{"compound": "NaFeO6Cl", "space_group": "P312", "method": "PBEsol", "total magnetic moment per atom [μ_B/atom]": 0.22}
{"compound": "cadmium orthosilicate (Cd₂SiO₄)", "space_group": "I4̄2d", "system": "lattice parameters set to Zn₂SiO₄ values", "method": "r²SCAN", "softest optical mode frequency at q = 0 (negative if unstable) [cm^-1]": 34.86}
{"compound": "SrPtGe3", "space_group": "I4mm", "method": "PET-OMat-S (machine-learned potential)", "V/N [Å³ per atom]": 21.1}
{"compound": "BaSr₂MgO", "space_group": "P4/mmm", "method": "OFR2", "DOS within ~0.2 eV of E_F [states/eV per atom]": 0.649}